Simulation summary

DFT-r2SCAN predicts that Cs1 Ir4 O24 Rb3 Ta4 (space group Pmm2) has a formation energy of -1.91 eV atom⁻¹.
r²SCAN+rVV10 predicts that MgGa2Te4 (space group I-4) has a shear modulus μ of 17 GPa and a modulus of elasticity of 44 GPa.
r²SCAN+rVV10 predicts that Cd3 O2 Se1 (space group Cmcm) has a calculated density of 7.16 g cm⁻³, an energy relative to competing phases of 231 meV atom⁻¹, an atomisation energy per atom of 2.95 eV atom⁻¹ and a N(E_F) of 0.03 per eV per atom.
DFT-r2SCAN gives Cl4 Nb1 O2 V1 (space group P1) a calculated density of 3.21 g cm⁻³, an energy relative to competing phases of 96 meV atom⁻¹ and an atomisation energy per atom of 4.72 eV atom⁻¹.
DFT-r2SCAN predicts that the D03 FeCo3 (111) surface has a specific surface energy of 2.63 J/m^2.
DFT-r2SCAN predicts that Cu1 Sc1 Se4 Tl2 Zn1 (space group R3m) has a calculated density of 6.67 g cm⁻³, an energy relative to competing phases of 34 meV atom⁻¹ and an atomisation energy per atom of 3.54 eV atom⁻¹.
DFT-r2SCAN gives Ba6 S15 Se1 V4 (space group Cc) a bulk elastic modulus of 23 GPa.
DFT-r2SCAN gives Cs2 H6 Sn1 (space group Fm-3m) a calculated density of 3.63 g cm⁻³, an energy relative to competing phases of 48 meV atom⁻¹ and an atomisation energy per atom of 2.17 eV atom⁻¹.
Boltzmann equation in PET-MAD, on a structure that the potential relaxed and DFT didn't gives ordered Sn0.5Ge0.5Te (space group R3m) (temperature: 300) a fractional four-phonon scattering rate Γ_4/Γ_tot of heat-carrying phonons at 300 K from the Boltzmann transport equation (BTE) using an ML interatomic potential of 14.5 %, a mean free path above which phonons carry half of the heat at 300 K (Boltzmann transport, machine-learned potential) of 15.1 nm, a κ_L along a at 300 K (MLIP, BTE) of 1.65 W/(m K), a MLIP-BTE κ_l ∥ b at 300 K of 1.65 W/(m K) and a lattice thermal conductivity along [001] at 300 K obtained by solving the BTE with MLIP force constants of 1.03 W/(m K).
r²SCAN+rVV10 gives Al2 Ga2 In1 Sb5 (space group C2) a shear modulus μ of 31 GPa and a modulus of elasticity of 78 GPa.
a learned potential, harmonic, on a structure that the potential relaxed and DFT didn't gives Al1 F12 Mn2 Na5 (space group P-1) a frequency of the softest zone-centre optic mode with a machine-learning interatomic potential (negative when imaginary) of 52 1/cm, a highest zone-centre mode wavenumber from an ML force field neglecting LO/TO splitting of 648 1/cm, a lowest phonon frequency at cell-doubling wavevectors from a machine-learning potential (negative if imaginary) of 33 1/cm, a phonon ω_max (MLIP) of 682 1/cm, an edge ratio ν_high/ν_low of the lowest-lying vibrational band gap predicted by an ML potential (1 for a gapless spectrum) of 1.08 and a vibrational zero-point energy calculated with a machine learning force field of 48.7 meV atom⁻¹.
Slack's formula on r²SCAN+U's elastic constants gives Bi2MnO4 (space group P21/c) a Slack-model lattice thermal conductivity κ_L at 300 K of 0.6 W/(m K).
DFT-HSE06 gives Cu2 Si1 Te3 (space group Cc) a calculated direct band gap of 0.95 eV.
DFT-r2SCAN gives Au5 Si3 (space group C2) a root-mean-square Fermi speed ⟨v_F²⟩^(1/2) of 4.62 10⁵ m/s, an a-axis plasma energy ħω_p of 3.45 eV, a plasma frequency along the b axis of 2.86 eV and an intraband plasma frequency for c-axis polarisation of 1.85 eV.
Measurements on C1 Si1 (α, P63mc) find a thermal conductivity of 490 W/(m K) (in the basal plane). DFT-r2SCAN gives C1 Si1 (space group R-3m) (temperature: 300) a lattice thermal conductivity along the most conductive direction at 300 K (BTE, r2SCAN) of 48.24 W/(m K), an average lattice thermal conductivity κ_L at 300 K without isotope scattering (Boltzmann transport equation, r2SCAN) of 30.95 W/(m K), a four-phonon scattering rate of heat-carrying phonons normalized to their total rate at 300 K (Boltzmann equation, r2SCAN functional) of 34.2 %, a phonon MFP at 50% of cumulative κ_L at 300 K from the Boltzmann transport equation with r2SCAN of 51.3 nm, a lattice thermal conductivity κ_a at 300 K from r2SCAN BTE calculations of 21.93 W/(m K) and a component of the lattice thermal conductivity tensor along b at 300 K (DFT-r2SCAN, BTE) of 21.93 W/(m K).
DFT-HSE06 predicts that Na2AuP (space group P63/mmc) has a calculated electronic band gap of 0.00 eV.
r²SCAN+U+rVV10 gives the (010) surface of NaW(O2)F5 (space group Fmm2) a specific surface energy of 0.12 J/m^2.
phonons alone in r²SCAN, at 300 K predicts that Al4 B16 Mg3 Sc1 (space group P6/mmm) (spin-orbit: if heavy) has a resistivity due to phonon scattering at 300 K, calculated with the r2SCAN functional and any correction for spin-orbit interaction of 6.39 micro-ohm cm and a r2SCAN electron mean free path at 300 K, including any spin-orbit correction of 40.6 nm.
DFT-r2SCAN predicts that La2 Li1 Mg16 (space group R3m) has a twice the first moment of the Eliashberg function α²F(ω) of 127 meV² and a logarithmic average phonon frequency ω_log in r2SCAN of 15.0 meV.
the static χ⁽²⁾, static, by perturbation theory predicts that As2 F16 Mg1 Xe2 (space group Pbam) has a maximum co-polarised NLO coefficient d in the static limit of 0.00 pm/V and a powder average of the second-order non-linear coefficient d at zero frequency of 0.00 pm/V.
r²SCAN+rVV10 predicts that GaAlSb2 (space group I-42d) (temperature: 300) has a lattice thermal conductivity along the most conductive direction at 300 K (BTE, r2SCAN) of 42.83 W/(m K), an average lattice thermal conductivity κ_L at 300 K without isotope scattering (Boltzmann transport equation, r2SCAN) of 42.81 W/(m K), a four-phonon scattering rate of heat-carrying phonons normalized to their total rate at 300 K (Boltzmann equation, r2SCAN functional) of 18.9 %, a phonon MFP at 50% of cumulative κ_L at 300 K from the Boltzmann transport equation with r2SCAN of 1297.8 nm, a lattice thermal conductivity κ_a at 300 K from r2SCAN BTE calculations of 42.83 W/(m K) and a component of the lattice thermal conductivity tensor along b at 300 K (DFT-r2SCAN, BTE) of 42.83 W/(m K).
PBEsol, with HSE06's band energies predicts that Mg3TeO6 (space group R3) (carriers: electrons) has a μ_n from full matrix elements, maximum over axes of 130 cm²/Vs, a μ_n in the basal plane of a hexagonal, trigonal or tetragonal structure of 130 cm²/Vs, a c-axis electron mobility (tetragonal, trigonal or hexagonal) of 120 cm²/Vs, a μ(m*_DOS/m_0)^(3/2) for electrons of 39 cm²/Vs, a momentum relaxation time τ_m of electrons of 34 fs and a magnitude of the Seebeck coefficient at an electron concentration of 10¹⁸ cm⁻³ in that model of 340 μV K⁻¹.
DFT-PBEsol predicts that Au3 Ti1 (space group Pmmn) has a shear modulus μ of 57 GPa and a modulus of elasticity of 155 GPa.
r²SCAN+rVV10 gives Ba1 Cl6 Cs2 Ge1 (space group P21/c) a net magnetic moment μ of 0.00 Bohr magnetons per atom.